Task: estimate the PBEsol result for Ta substituting for Sc (TaSc) in tetragonal YSc$_{2}$Pt$_{9}$ in P4/mmm (on 1 of 4 sublattice sites).
Answer: substitutional energy 0.74 eV

Q: What does r²SCAN+D4 give for tetragonal ordered InAs$_{0.2}$Sb$_{0.8}$(100) surface in I$\bar{4}$ (15.2 Å slab)?
A: The CBM depth below vacuum is 3.59 eV.

Task: estimate the HSE06 result for Fe substituting for Sn (FeSn) in hexagonal Ti$_{2}$Sn in P6$_{3}$/mmc (on 1 of 12 sublattice sites).
Answer: substitutional energy 2.45 eV

Task: estimate the SevenNet-0 (machine-learned potential) result for a neutral O vacancy in tetragonal ZrOS in P4/nmm (24-atom cell, from the pure elements).
Answer: energy of formation 4.68 eV

Task: estimate the LDA result for neutral Sb on the In site (SbIn) (site 3 of 5) in monoclinic ordered InP$_{0.4}$Sb$_{0.6}$ in Cm (supercell size: 40 atoms, reference: pure elements) (remark: doubtful: it includes the strain energy of another functional's geometry).
Answer: energy of formation 1.36 eV

Task: estimate the r2SCAN result for Ti5W in Cmmm.
Answer: a-axis lattice constant 4.561 Å, lattice constant b 14.11 Å, length of lattice vector c 3.169 Å, mass density 6.894 g cm⁻³, mean distance to the closest neighbouring atom 2.699 Å and Ti–neighbour distance averaged over the 12 closest atoms 2.932 Å

Task: estimate the r2SCAN result for tetragonal MgAg$_{2}$SiTe$_{4}$ in I$\bar{4}$2m.
Answer: a-axis lattice constant 6.290 Å, length of lattice vector c 12.64 Å, mass density 5.170 g cm⁻³, mean distance to the closest neighbouring atom 2.637 Å and Te–neighbour distance averaged over the 4 closest atoms 2.733 Å

Task: estimate the HSE06 result for tetragonal Na$_{5}$HCl$_{4}$(100) surface in I4/mmm (7.8 Å slab).
Answer: slab thickness between the outermost nuclei 6.365 Å and closest atom–atom distance 2.357 Å